Sc3GaAl2P6 (C222) by PBEsol (remark: doubtful: the cell and its end members may not have kept one structure) => energy of mixing from Ga2AlP3 and Sc2AlP3 in the C222 structure -20.55 meV/atom